First-principles data

The hydrogen-hydrogen pair (H_i–H_i) in monoclinic O2Zr (charge -1, spin 1/2, about C1 symmetry, nucleus: Zr with 7 O at 2.04 to 2.31 Å, 4.01 Å from the atom with the most spin) was studied in DFT-HSE06 (remark: hardly checked against measurements for such a metal; this charge is never the stable one; much of the isotropic part may be the PAW potential's error; the isotropic part is numerically unsure by about 3 MHz; the orbital term is left out, and may be large; the isotropic part lacks core polarization), where its isotropic ⁹¹Zr HFCC equals 5.15 MHz.